Calculations on Mg_Cd^0 (site 2 of 2) in Cd3Mg5S8 (P-4) (32-atom cell, chemical potentials of the pure elements) with WC (remark: doubtful: it includes the strain energy of another functional's geometry) yield a ΔE_f of -1.60 eV.